First-principles data

Rb2PdH4 [I4/mmm] by r²SCAN (remark: doubtful) → hole mass (harmonic mean over directions) 7.457 m_e